{"compound": "BaHfSbP", "space_group": "P4/nmm", "system": "(001) surface", "method": "r2SCAN+rVV10", "work function [eV]": 4.14}
{"compound": "Heusler Ru2HfSn", "space_group": "Fm-3m", "system": "(110) surface", "method": "r2SCAN+rVV10", "work function [eV]": 4.33}
{"compound": "VZn intermetallic", "space_group": "#67", "system": "(001) face", "method": "r²SCAN", "work function [eV]": 5.04}
{"compound": "zirconium copper silicide (ZrCu2Si2)", "space_group": "#139", "system": "(110) face", "method": "r²SCAN", "work function [eV]": 4.56}
{"compound": "MgZrRh2 intermetallic", "space_group": "#225", "system": "(110) face", "method": "r²SCAN", "work function [eV]": 4.16}
{"compound": "tantalum cobalt aluminum antimonide (Ta2Co2AlSb)", "space_group": "#122", "system": "(101) face, no spin", "method": "r2SCAN+rVV10", "work function [eV]": 4.27}
{"compound": "manganese osmium silicide (Mn2Os3Si)", "space_group": "#139", "system": "(100) face", "method": "r²SCAN", "work function [eV]": 4.83}
{"compound": "Ru2Nb3O10", "space_group": "Pna21", "system": "(110) surface", "method": "r²SCAN", "work function [eV]": 5.15}
{"compound": "Ni2Pt7Zn7Ga2 intermetallic", "space_group": "#65", "system": "(331) face, no spin", "method": "r²SCAN", "work function [eV]": 4.97}
{"compound": "YZrRh2 intermetallic", "space_group": "#225", "system": "(211) face", "method": "r²SCAN", "work function [eV]": 3.32}
{"compound": "ThPt12", "space_group": "I4/mmm", "system": "(110) surface", "method": "r²SCAN", "work function [eV]": 5.77}
{"compound": "V7Ir", "space_group": "I4/mmm", "system": "(101) surface", "method": "r²SCAN", "work function [eV]": 4.07}
{"compound": "yttrium tantalum carbide (YTaC2)", "space_group": "#62", "system": "(101) face", "method": "r²SCAN", "work function [eV]": 2.65}
{"compound": "VW intermetallic", "space_group": "#227", "system": "(210) face", "method": "GGA-PBEsol", "work function [eV]": 4.25}
{"compound": "Sc3Nb2Bi3", "space_group": "P63/mcm", "system": "(10-10) surface", "method": "r2SCAN+rVV10", "work function [eV]": 3.55}
{"compound": "La10C2O3N5", "space_group": "C2/m", "system": "(31-4) surface", "method": "r2SCAN+rVV10", "work function [eV]": 1.72}